Calculated properties

At the HSE06 hybrid DFT level, AlPON2 [C2/c] shows a computed band gap of 5.4 eV.
At the r²SCAN+rVV10 level, Mg2WSe4 [P-4m2] shows a formation energy of -0.8 eV/atom.
According to r²SCAN+U, ZrTiO$_3$ [Cc] (remark: the magnetic order is undecided) has a largest atomic moment of 1.19 μB, a magnetisation of 0.10 T and a lead of parallel spins over the best other order of -15 meV per magnetic atom.
According to r2SCAN meta-GGA, Si4C2ON2 [Pnma] has a magnetic moment of 0.0 μB/atom.